First-principles data

Fe7Si2O12 in C2/c by r2SCAN+U shifted to the HSE06 gap => refractive index at 589 nm (along b) 1.44, refractive index at 589 nm (at 39° from a) 1.82, refractive index at 589 nm (at 20° from c) 1.94
Sr2Mg6Ge3 in P-62m by DFT (r2SCAN) => reflectance (450 nm) 49 %, reflectance (550 nm) 48 %, reflectance (633 nm) 46 %, reflectance (650 nm) 45 %
Cl6 Rb1 Te1 Tl1 in P-31c by r2SCAN+rVV10 => field gradient Vzz (Te) 0.25 ×10²¹ V/m², field gradient's asymmetry (Te) 0.00, field gradient Vzz (Cl) 17.3 ×10²¹ V/m², field gradient's asymmetry (Cl) 0.15, quadrupole coupling size (Cl) 34.3 MHz, highest NQR line (Cl) 17.2 MHz
Al1 Cr3 Fe1 Mg1 O8 in P1 by r2SCAN+U => electrons per atom (filled shells, Fe 3d) 6.2, band centre from the valence band top (filled shells, Fe 3d) -3.50 eV, electrons per atom (filled shells, Al 3p) 0.6, band centre from the valence band top (filled shells, Al 3p) -5.74 eV, electrons per atom (filled shells, Cr 3d) 4.1, band centre from the valence band top (filled shells, Cr 3d) -2.93 eV
Ag5 Ir1 La6 in Cmmm by DFT (r2SCAN) => nearest neighbours (La–Ir) 3.07 Å, nearest neighbours (La–Ag) 3.16 Å
La1 Ni2 in C2/m by DFT (r2SCAN) => resistivity times mean free path along worst axis 27.8 ×10⁻¹⁶ Ω m²
ordered Hf0.75Ti0.25C in Pm-3m by DFT (r2SCAN) => interband ε2 (3 eV) 12, interband ε2 (5 eV) 10
Bi25 Fe1 O39 in P1 by r2SCAN+U => effective density of valence states at 300 K 8.4e+19 per cm³, distance to the next valence band of its spin 0.00 eV, distance to the valence top of the other spin 0.04 eV
Ba3InBi3 in Cmce by r2SCAN+rVV10 shifted to the HSE06 gap => refractive index at long wavelengths 3.46, electronic permittivity 12.0, refractive index at 589 nm 3.80, birefringence at long wavelengths 0.134, birefringence at 589 nm 0.063, onset of direct absorption at 1 per μm 0.85 eV
NaHIBr in Cm by r2SCAN+rVV10 => formation energy -0.8 eV/atom
Ba1 In2 Pt3 in P6/mmm by DFT (r2SCAN) => interband ε2 (0.5 eV) 28, interband ε2 (0.75 eV) 38, interband ε2 (1 eV) 47, interband ε2 (1.25 eV) 31, interband ε2 (1.5 eV) 20, interband ε2 (2 eV) 12
Ni1 O4 Ti1 Zn1 in Imma by r2SCAN+U => largest spin moment within a sphere 1.68 μB, best other order less best altermagnet -11 meV per magnetic atom
Ag5 Mn1 Te6 in C2/m by r2SCAN+rVV10 => magnetisation 0.15 T, spin polarisation at Fermi level 4 %
Nb1 Pt4 Zn3 in P4/mmm by DFT (r2SCAN) => field gradient Vzz (Nb) -0.54 ×10²¹ V/m², field gradient's asymmetry (Nb) 0.00, quadrupole coupling size (Nb) 4.17 MHz, highest NQR line (Nb) 0.696 MHz
Ca1 O6 Ti1 W1 in P-31c by DFT (r2SCAN) => elastic constant (C11) 270 GPa, elastic constant (C12) 133 GPa, elastic constant (C13) 62.1 GPa, elastic constant (C33) 119 GPa, elastic constant (C44) 45.9 GPa, elastic constant (C15) 18.0 GPa
monoclinic aluminum orthoniobate by GW (G0W0 from r2SCAN) => computed least direct gap 6.15 eV, quasiparticle weight at valence top 0.77, quasiparticle weight at conduction bottom 0.80, computed band gap with spin-orbit coupling 5.93 eV, computed least direct gap with spin-orbit coupling 6.15 eV